Calculated properties

crystal & space group & theory & formation energy per atom [eV per atom] \\
\hline
Ni₃CuAl₂ & Cmmm, No. 65 & DFT-r2SCAN & -0.42 \\